First-principles data

With r²SCAN+rVV10, we obtain for the reaction Hf(NMe2)4 → C8H23HfN4* + H* (by C-H scission; Hf(NMe2)4 = tetrakis(dimethylamido)hafnium) at a full inhibitor layer of (dimethylamino)trimethylsilane (bound by SiMe3(NMe2) → SiC5H14N* + ½ H2; 2.0 per nm²), less one molecule per cell, on W (110), bare (1.48 nm² cell) (remark: an unconfirmed saddle) a QTAIM charge of the reacting W atom at the transition state of 0.18 e, a QTAIM charge of the reacting C atom at the transition state of 0.11 e and a QTAIM charge of the reacting H atom at the transition state of -0.14 e.